Q: What does ωB97X-D3(BJ) give for gaseous P(NMe2)⁺ (doublet, cation of: (dimethylamido)phosphorus)?
A: The stockholder (Hirshfeld) charge on P is 0.55 e, the Hirshfeld charge of the dimethylamido group is 0.45 e, the spin population (Hirshfeld) of the phosphorus atom is 0.91 and the spin population (Hirshfeld) on N(CH3)2 is 0.09.

Task: estimate the ωB97X-D3(BJ) result for gaseous PH(NMe2)⁻ (singlet, anion of: (dimethylamido)hydridophosphorus).
Answer: stockholder (Hirshfeld) charge on P -0.49 e, Hirshfeld charge on the terminal H atom bonded to the central P -0.10 e and Hirshfeld charge of the dimethylamido group -0.41 e

Q: What does ωB97X-D3(BJ) give for gaseous PF2Br⁻ (doublet, anion of: bromodifluorophosphine)?
A: The stockholder (Hirshfeld) charge on P is 0.11 e, the least positive fluorine partial atomic charge (Hirshfeld) is -0.25 e, the most positive F net atomic charge by Hirshfeld partitioning is -0.18 e, the stockholder (Hirshfeld) charge on Br is -0.69 e, the spin population (Hirshfeld) of the phosphorus atom is 0.81 and the lowest Hirshfeld spin population among the fluorine atoms is 0.07.

Task: estimate the ωB97X-D3(BJ) result for gaseous P(OMe)2⁺ (singlet, cation of: dimethoxophosphorus).
Answer: stockholder (Hirshfeld) charge on P 0.65 e, minimum Hirshfeld charge of any OMe ligand 0.17 e and maximum Hirshfeld charge among the OMe ligands 0.18 e

Task: estimate the ωB97X-D3(BJ) result for gaseous POF3⁻ (doublet, anion of: phosphoryl fluoride).
Answer: stockholder (Hirshfeld) charge on P 0.26 e, stockholder (Hirshfeld) charge on O -0.50 e, least positive fluorine partial atomic charge (Hirshfeld) -0.28 e, most positive F net atomic charge by Hirshfeld partitioning -0.20 e, spin population (Hirshfeld) of the phosphorus atom 0.57 and spin population (Hirshfeld) of the oxygen atom 0.09

Q: What does ωB97X-D3(BJ) give for gaseous P(SH)2⁻ (singlet, anion of: bis(sulfanyl)phosphorus)?
A: The stockholder (Hirshfeld) charge on P is -0.42 e and the Hirshfeld charge q(SH) of each sulfanyl ligand is -0.29 e.

Task: estimate the ωB97X-D3(BJ) result for gaseous PH2Cl⁻ (doublet, anion of: chlorophosphine).
Answer: stockholder (Hirshfeld) charge on P -0.23 e, charge on each hydrogen atom by Hirshfeld partitioning -0.04 e, stockholder (Hirshfeld) charge on Cl -0.69 e, spin population (Hirshfeld) of the phosphorus atom 0.75, Hirshfeld spin density on each hydrogen atom 0.03 and spin population (Hirshfeld) of the chlorine atom 0.20

Q: What does ωB97X-D3(BJ) give for gaseous PCl2 (name: phosphorus dichloride)?
A: The stockholder (Hirshfeld) charge on P is 0.15 e, the charge on each chlorine atom by Hirshfeld partitioning is -0.08 e, the spin population (Hirshfeld) of the phosphorus atom is 0.76 and the Hirshfeld spin density on each chlorine atom is 0.12.

Task: estimate the ωB97X-D3(BJ) result for gaseous POI⁺ (doublet, cation of: iodooxophosphorus).
Answer: stockholder (Hirshfeld) charge on P 0.68 e, stockholder (Hirshfeld) charge on O -0.17 e, stockholder (Hirshfeld) charge on I 0.50 e, spin population (Hirshfeld) of the phosphorus atom 0.00, spin population (Hirshfeld) of the oxygen atom 0.00 and spin population (Hirshfeld) of the iodine atom 0.99

Q: What does ωB97X-D3(BJ) give for gaseous PH3 (name: phosphine)?
A: The stockholder (Hirshfeld) charge on P is 0.01 e and the charge on each hydrogen atom by Hirshfeld partitioning is 0.00 e.

Q: What does ωB97X-D3(BJ) give for gaseous PHF⁺ (singlet, cation of: fluorohydridophosphorus)?
A: The stockholder (Hirshfeld) charge on P is 0.89 e, the stockholder (Hirshfeld) charge on H is 0.08 e and the stockholder (Hirshfeld) charge on F is 0.03 e.

Task: estimate the ωB97X-D3(BJ) result for gaseous P(iPr)Cl2⁻ (doublet, anion of: dichloro(isopropyl)phosphine).
Answer: stockholder (Hirshfeld) charge on P 0.04 e, net charge on the isopropyl ligand from Hirshfeld population analysis -0.23 e, least positive chlorine partial atomic charge (Hirshfeld) -0.45 e, most positive Cl net atomic charge by Hirshfeld partitioning -0.36 e, spin population (Hirshfeld) of the phosphorus atom 0.74 and Hirshfeld spin population on the isopropyl ligand 0.09

Q: What does ωB97X-D3(BJ) give for gaseous PO2F (name: fluorodioxophosphorus)?
A: The stockholder (Hirshfeld) charge on P is 0.69 e, the charge on each oxygen atom by Hirshfeld partitioning is -0.31 e and the stockholder (Hirshfeld) charge on F is -0.07 e.

Q: What does ωB97X-D3(BJ) give for gaseous PCl2(OEt)⁻ (doublet, anion of: dichloro(ethoxy)phosphine)?
A: The stockholder (Hirshfeld) charge on P is 0.11 e, the charge on each chlorine atom by Hirshfeld partitioning is -0.46 e, the net charge on the OC2H5 ligand from Hirshfeld population analysis is -0.20 e, the spin population (Hirshfeld) of the phosphorus atom is 0.74, the Hirshfeld spin density on each chlorine atom is 0.08 and the Hirshfeld spin population on the ethoxy ligand is 0.10.

Q: What does ωB97X-D3(BJ) give for gaseous PH2(OSiMe3) (name: (trimethylsiloxy)phosphine)?
A: The stockholder (Hirshfeld) charge on P is 0.15 e, the Hirshfeld charge of each terminal hydrogen attached directly to the central phosphorus is -0.02 e and the Hirshfeld charge on the trimethylsiloxo ligand is -0.11 e.

Task: estimate the ωB97X-D3(BJ) result for gaseous PCl4 (name: phosphorus tetrachloride).
Answer: stockholder (Hirshfeld) charge on P 0.30 e, least positive chlorine partial atomic charge (Hirshfeld) -0.12 e, most positive Cl net atomic charge by Hirshfeld partitioning -0.02 e, spin population (Hirshfeld) of the phosphorus atom 0.37, lowest Hirshfeld spin population among the chlorine atoms 0.04 and highest chlorine atomic spin population (Hirshfeld) 0.28